Formula & Symmetry & System & Method & Remark & Result \\
\hline
trigonal InNi$_{2}$PdSb & P3m1, trigonal & +2% (0001) biaxial strain & GGA-PBEsol & - & density of states within about 0.2 eV of the Fermi level 0.542 states/eV per atom; energy relative to the unstrained cell 11.63 meV/atom; mean in-plane stress, positive in tension 5.597 GPa \\
monoclinic Fe$_{2}$PdCo$_{2}$ & C2/m, monoclinic & - & optPBE-vdW & - & density of states within about 0.2 eV of the Fermi level 0.857 states/eV per atom; spin polarisation near the Fermi level -65.28 %; largest spin moment on one atom 2.640 μB \\
hexagonal Hg$_{3}$Ni$_{2}$Zr & P6/mmm, hexagonal & - & r²SCAN & - & density of states within about 0.2 eV of the Fermi level 0.714 states/eV per atom \\
tetragonal NbCa$_{2}$O$_{4}$ & I4/mmm, tetragonal & - & r²SCAN & - & density of states within about 0.2 eV of the Fermi level 0.384 states/eV per atom \\
B8 AlAs & - & - & r²SCAN & - & density of states within about 0.2 eV of the Fermi level 0.165 states/eV per atom; mean Fermi velocity 6.998 10⁵ m/s \\
tetragonal CrNbN & P4/nmm, tetragonal & +1.6% (100) biaxial strain & MN12-SX & - & density of states within about 0.2 eV of the Fermi level 0.278 states/eV per atom \\
monoclinic Ni$_{2}$Pd$_{6}$Ta & C2/m, monoclinic & - & r²SCAN & - & density of states within about 0.2 eV of the Fermi level 0.842 states/eV per atom \\
trigonal Ga$_{3}$PNSb & P3m1, trigonal & - & LDA & doubtful & density of states within about 0.2 eV of the Fermi level 0.151 states/eV per atom \\
tetragonal MnBiCu$_{2}$Se$_{4}$ & I$\bar{4}$2m, tetragonal & - & MS-PBEl & - & density of states within about 0.2 eV of the Fermi level 0.322 states/eV per atom; spin polarisation near the Fermi level 84.69 %; largest spin moment on one atom 4.043 μB \\
tetragonal Co$_{2}$CaAsP & I4mm, tetragonal & - & AM05 & - & density of states within about 0.2 eV of the Fermi level 0.603 states/eV per atom; spin polarisation near the Fermi level 23.69 %; largest spin moment on one atom 0.543 μB \\
tetragonal MnGe$_{2}$ & I4/mmm, tetragonal & - & MS-B86bl & - & density of states within about 0.2 eV of the Fermi level 0.264 states/eV per atom; mean Fermi velocity 4.664 10⁵ m/s; spin polarisation near the Fermi level 69.59 %; largest spin moment on one atom 1.168 μB \\
tetragonal HgAsSb & P4/nmm, tetragonal & - & M11-L & - & density of states within about 0.2 eV of the Fermi level 0.437 states/eV per atom \\
HgGeSe & P3m1 & - & rev-vdW-DF2 & - & density of states within about 0.2 eV of the Fermi level 0.144 states/eV per atom; shear modulus (Hill average) 7.10 GPa; Young's modulus (Hill average) 18.94 GPa; elastic constant C11 36.60 GPa; elastic constant C12 6.72 GPa; elastic constant C13 17.31 GPa \\
monoclinic Sn$_{4}$Ag$_{2}$Au & C2/m, monoclinic & (001)-plane biaxial strain: +3%, cell clamped out of plane & HSE & - & density of states within about 0.2 eV of the Fermi level 0.349 states/eV per atom \\
Hf3Co4Ga & P4/mmm & - & GGA-PBEsol & - & density of states within about 0.2 eV of the Fermi level 0.836 states/eV per atom; spin polarisation near the Fermi level 1.96 %; largest spin moment on one atom 0.422 μB \\
rhombohedral FeTi$_{3}$Te$_{6}$ & R$\bar{3}$, rhombohedral & - & vdW-DF-cx & - & density of states within about 0.2 eV of the Fermi level 0.728 states/eV per atom \\
rhombohedral NiB$_{4}$ & R$\bar{3}$m, rhombohedral & +1.6% (0001) biaxial strain & OFR2 & - & density of states within about 0.2 eV of the Fermi level 0.181 states/eV per atom; energy relative to the unstrained cell 4.557 meV/atom; mean in-plane stress, positive in tension 6.350 GPa \\
hexagonal C40 TiSi$_{2}$ & - & +2% (10$\bar{1}$0) biaxial strain & r2SCAN+D3(BJ) & - & density of states within about 0.2 eV of the Fermi level 0.376 states/eV per atom; energy relative to the unstrained cell 13.81 meV/atom; mean in-plane stress, positive in tension 7.848 GPa \\
monoclinic PtNbS$_{2}$Se$_{2}$ & Pm, monoclinic & at 4 GPa & rev-vdW-DF2 & - & density of states within about 0.2 eV of the Fermi level 0.450 states/eV per atom \\
tetragonal AlTa$_{2}$V$_{3}$ & P4/mmm, tetragonal & - & optB88-vdW & - & density of states within about 0.2 eV of the Fermi level 0.985 states/eV per atom \\
orthorhombic Al$_{3}$Ni$_{3}$Ru$_{2}$Si$_{2}$ & Amm2, orthorhombic & +2% (001) biaxial strain & r²SCAN & - & density of states within about 0.2 eV of the Fermi level 0.312 states/eV per atom; energy relative to the unstrained cell 11.47 meV/atom; mean in-plane stress, positive in tension 7.388 GPa \\
Ti4Al3 & P6/mmm & -1% uniaxial strain along [11-20] & HSE & - & density of states within about 0.2 eV of the Fermi level 0.385 states/eV per atom; energy relative to the unstrained cell 1.312 meV/atom; uniaxial stress, positive in tension -2.694 GPa \\
InGa2AuP4 & P-42m & - & GGA-PBEsol & - & density of states within about 0.2 eV of the Fermi level 0.411 states/eV per atom \\
tetragonal Al$_{3}$W & I4/mmm, tetragonal & - & WC & - & density of states within about 0.2 eV of the Fermi level 0.711 states/eV per atom; mean Fermi velocity 3.644 10⁵ m/s \\